Simulation summary

Formula, Symmetry, Functional, Result
LiCa2PO, No. 123, MACE-MPA-0 (machine-learned potential), elastic constant C44 42.15 GPa; Poisson's ratio (Hill average) 0.211; longitudinal speed of sound in a polycrystal 6.979 km/s; transverse speed of sound in a polycrystal 4.225 km/s; elastic Debye temperature 534.3 K
V2Zn2C, No. 166, PBEsol, lowest optical phonon at the zone centre (negative if imaginary) 91.10 cm⁻¹; resistivity from phonons at 300 K (in the basal plane) 44.62 μΩ cm; resistivity from phonons at 300 K (along c) 49.26 μΩ cm; electron-phonon coupling constant λ 0.380; electrons' mean free path at 300 K 3.822 nm